Calculated properties

crystal; space group; functional; absorptive part ε_2 of the interband dielectric function averaged from 800 to 2500 nm
hexagonal La5Sb3Br; P6_3/mcm, No. 193; r2SCAN+rVV10; 23
orthorhombic Sr4InSn3; Pmm2, No. 25; r2SCAN; 7.8
MnCo2ZnC; P4/mmm; r2SCAN; 24
orthorhombic Ti3BO; Cmcm, No. 63; r2SCAN; 31
Ag5Ga; C2/m; r2SCAN; 32
LaAu2GaGe; P4/nmm; r2SCAN; 26
TiIr6Zn5; Immm; r2SCAN; 32
tetragonal RuRhAl2; P4/mmm, No. 123; r2SCAN; 13
orthorhombic La2GaGe; Amm2, No. 38; r2SCAN; 17
tetragonal La10Ga5Br4; I4/mcm, No. 140; r2SCAN+rVV10; 27
TbPtGe; Pnma; r2SCAN; 21
orthorhombic Ti3CP; Cmcm, No. 63; r2SCAN; 33